La₃Si₂N₃O₄ (No. 71), +2.25% biaxial strain in (001), no Poisson relaxation by vdW-DF-cx → effective mass of electrons 0.52 m0
AlInN₂ (No. 31), +3% biaxial strain parallel to (001) by PBE+D3(BJ) → effective mass of electrons 0.16 m0
AlIn₂ScN₄ (No. 111) by DFT-r2SCAN → effective mass of electrons 0.24 m0
AlBN₂ (No. 156) by PBEsol+D3(BJ) → effective mass of electrons 0.47 m0